When the rhodium indium antimonide RhIn31Sb32 (Cm) is calculated with r2SCAN+rVV10, the D_calc is 5.71 g/cm^3, the cohesive energy per atom is 2.93 eV per atom and the total DOS at the Fermi energy is 0.03 per eV per atom.

When the (010) face of LiY2AsO6 (P2_1/c) is calculated with DFT (r2SCAN), the surface energy γ is 1.36 J/m^2.

We ran DD-RSH-CAM with spin-orbit coupling on Ag3Ge5P6 (I-43m) and found that its calculated DD-RSH-CAM direct–fundamental gap difference E_g,dir − E_g is 0.06 eV.

We ran DFT (r2SCAN) on the beryllium tantalum nitride Be3TaN3 (P-6m2) and found that its ΔE_f is -1.16 eV per atom.